formula; case; theory; remark; magnetic moment within the departing fragment's atomic spheres at 14.41 fs [μ_B]; magnetic moment within the departing fragment's atomic spheres at 26.91 fs [μ_B]; magnetic moment within the departing fragment's atomic spheres at 43.64 fs [μ_B]; magnetic moment within the departing fragment's atomic spheres at 61.62 fs [μ_B]; magnetic moment within the departing fragment's atomic spheres at 79.62 fs [μ_B]; magnetic moment within the departing fragment's atomic spheres at 104.89 fs [μ_B]
rearranged form of bare monoclinic HfO2(001); recoil ejection of Hf from the surface, kick along the outward normal to the Hf atom, which has 5 Hf-O bonds to the surface and lies 0.92 Å below the highest atom, 1.06 nm² cell at 0 K, one trajectory after a recoil of 15.09 eV, the departing fragment being the kicked atoms with any ligands that hung on them, less any that have broken away; r2SCAN molecular dynamics; may be off, as the trajectory didn't conserve energy well; 0.00; 0.00; 0.00; 0.00; 0.00; 0.00